Calculated properties

According to WC, Ag2CdS2Se2Sn [No. 40] (remark: doubtful: it includes the strain energy of another functional's geometry) has a ΔE vs. Fmm2 order of 82.14 meV per atom.
At the DFT (PBEsol) level, BaCs2Te2 [No. 72] shows an atomic volume of 55.4 Å3/atom.
According to DFT (PBEsol), F6KPd [No. 166] (-3.6% strain along [1-100], no Poisson relaxation) has a theoretical E_g of 0.00 eV.
According to DFT (r2SCAN), rock-salt NY (+2% strain along [001], no Poisson relaxation) has an E_strain of 5.677 meV per atom and a uniaxial stress σ (positive in tension) of 5.941 GPa.
According to PBEsol+DMFT, H3Ni [No. 167] has a theoretical E_g of 0.00 eV.
At the DFT (r2SCAN) level, CoO9Se2Zn2 [No. 11] shows a net magnetic moment μ of 0.21 μB/atom.
At the hybrid DFT (HSE06) level, Nb5NiPtTi [No. 25] (+0.75% (100) biaxial strain) shows a DOS within ~0.2 eV of E_F of 0.493 states/eV per atom, an E_strain of 2.332 meV per atom and an avg. in-plane stress (+ = tension) of 2.993 GPa.
According to GLLB-SC, Al5As3InP3 [No. 156] has an electron effective mass of 0.34 m₀.
According to DFT (r2SCAN), AgCu2Mn [No. 166] (pressurized to 5 GPa) has a DOS within ~0.4 eV of E_F of 0.322 states/eV per atom and a largest atomic spin magnetic moment of 4.043 Bohr magnetons.
According to DFT (r2SCAN), AgMgRbTe2 [No. 119] has a lowest optical phonon frequency at Γ (imaginary shown as negative) of 44.17 cm-1.
According to DFT (r2SCAN), Ta2Nb7 [C2/m] (at 2 GPa) has an atomic volume of 17.8 Å3/atom.
According to PET-OMat-S (machine-learned potential), PdSrTe [No. 109] (remark: without LO-TO splitting) has a highest optical phonon frequency at Γ of 163 cm-1.